We ran HSE06 on the Zn<sub>Si</sub>–Al<sub>Si</sub> pair in diamond cubic silicon in Fd-3m (N↑ − N↓ equivalent to 1 μB at q = 0 and 0 μB at q = -1) (remark: such values missed their lab check) and found that its emission FWHM at 0 K for electron capture in charge state 0 is 0.11 eV and its luminescence band width at 0 K for capture of a hole by the defect with charge -1 is 0.05 eV.
We ran HSE06 on the Au<sub>Hf</sub> defect in HZO in Pc (N↑ − N↓ equivalent to 0 μB at q = -1 and 1 μB at q = -2) (remark: such values missed their lab check) and found that its emission FWHM at 0 K for electron capture in charge state -1 is 0.64 eV.
When the Ir<sub>Ga</sub> defect in cubic gallium arsenide (N↑ − N↓ equivalent to 0 μB at q = +2 and 1 μB at q = +1) is calculated with HSE06 (remark: such values missed their lab check), the emission FWHM at 0 K for electron capture in charge state +2 is 0.12 eV.
We ran DD-r²SCAN on the Al<sub>i</sub> defect in wurtzite aluminum nitride in P6<sub>3</sub>mc (overall spin moment 1 μB when the defect charge is 0, 0 μB when it is -1, metastable arrangement when it is -1) (remark: such values missed their lab check) and found that its luminescence band width at 0 K for capture of a hole by the defect with charge -1 is 0.55 eV.
We ran HISS on Li on Ga's site next to interstitial H in β-Ga2O3 in C2/m (on the Ga site with 4 O neighbours at a mean 1.84 Å, net spin 1 μB at charge 0 and 0 μB at charge -1) (remark: such values missed their lab check) and found that its emission FWHM at 0 K for electron capture in charge state 0 is 0.64 eV.
When the W<sub>i</sub> defect in m-hafnium oxide (N↑ − N↓ equivalent to 0 μB at q = 0 and 1 μB at q = -1) is calculated with DD-r²SCAN (remark: the spin is unsure; a lower electronic state was found; the host also self-traps holes; such values missed their lab check), the luminescence band width at 0 K for capture of a hole by the defect with charge -1 is 0.39 eV.
When the C<sub>i</sub>–Sc<sub>Si</sub> pair in 4H-silicon carbide (Si(k) site, total magnetization 0 μ_B (q = +1) and 1 μ_B (q = 0)) is calculated with DD-r²SCAN (remark: such values missed their lab check), the emission FWHM at 0 K for electron capture in charge state +1 is 0.40 eV and the luminescence band width at 0 K for capture of a hole by the defect with charge 0 is 0.45 eV.
We ran DD-r²SCAN on the Hg<sub>Al</sub> defect in α-alumina (N↑ − N↓ equivalent to 1 μB at q = 0 and 0 μB at q = -1) (remark: such values missed their lab check) and found that its emission FWHM at 0 K for electron capture in charge state 0 is 0.60 eV and its luminescence band width at 0 K for capture of a hole by the defect with charge -1 is 0.55 eV.
We ran HISS on P on N's site next to a vacancy of N in wurtzite GaN in P63mc (net spin 1 μB at charge +2 and 0 μB at charge +1) (remark: one charge is never the lowest (negative U); such values missed their lab check) and found that its emission FWHM at 0 K for electron capture in charge state +2 is 0.42 eV.